Calculated properties

| crystal | space group | case | functional | remark | result |
|---|---|---|---|---|---|
| CsGaSe3 | #14 | Cs vacancy | r2SCAN+rVV10 with HSE06 band edges | further charges may be stable | emission linewidth at room temperature for electron capture by the 0 charge state 0.43 eV |
| PdSeO3 | #12 | Nd replacing Pd | HSE06 | further charges may be stable; 4f levels left out | (+/0) donor level above the valence band 1.51 eV; (+/0) donor level below the conduction band 0.68 eV |
| AuZrF6 | #2 | - | r2SCAN+rVV10 | - | theoretical energy gap 1.59 eV |
| (010) (NH4)2VOF4 surface | #33 | outermost layer H, subsurface H (out of NH2), NH (out of NH2) and F, from the bulk band edges | r2SCAN+U+rVV10 | - | valence band maximum below the vacuum level 4.38 eV |
| 2H-MoS2 | #194 | W replacing Mo, at the defect's most favorable μ limit | r2SCAN+rVV10 with HSE06 band edges | further charges may be stable | formation energy (EF = Eg/2) 0.02 eV |
| (10-11) SrMg2N2 surface | #164 | outermost layer Mg, subsurface N, from the bulk band edges | r2SCAN | - | valence band maximum below the vacuum level 2.95 eV |
| SiC | F-43m | Ga migration by the interstitial mechanism, 3C, charge +3 | r2SCAN | - | migration barrier for 3D percolation 2.74 eV |
| Sr3Ga3SbSi2O14 | #150 | Mn replacing Ga | r2SCAN with HSE06 band edges | further charges may be stable | zero-phonon energy for electron capture at a centre of charge +1 2.90 eV; Franck–Condon shift for electron capture at charge +1 1.42 eV; average vibrational quantum for electron capture by a centre of charge +1 79 meV; lower-bound Huang-Rhys factor for capture of an electron by the defect with charge +1 17.9; classical energy barrier to non-radiative electron capture by the defect in charge state +1 0.39 eV; PL band maximum ħω_max for radiative capture of a CBM electron in charge state +1 1.48 eV |
| H-type La2Si2O7 | #2 | interstitial H atom, at the defect's most favorable μ limit | r2SCAN with HSE06 band edges | - | formation energy (EF = Eg/2) 0.93 eV |
| Ca3Al2As4 | #15 | Tm replacing Ca, lattice site 4e (0, 0.1, 0.25), growth environment where the defect forms most readily | r2SCAN with HSE06 band edges | - | formation energy (EF = Eg/2) 0.70 eV |
| (100) Sc5As2Se surface | #62 | outermost layer half a layer of Sc, subsurface Se and, on the other side, outermost layer half a layer of Sc, subsurface 2 As | r2SCAN | - | surface energy averaged over both terminations 1.23 J m-2; average of the principal surface stresses (mean of both faces, tension positive) 1.6 N/m |
| Nb0.25Cr0.75 | Im-3m | random alloy | r2SCAN | - | mean atomic volume 14.4 Å3/atom |